At the PET-MAD-S 1.6 (machine-learned potential) level, MgZnSSe (P3m1) shows a V/N of 23 A^3/atom.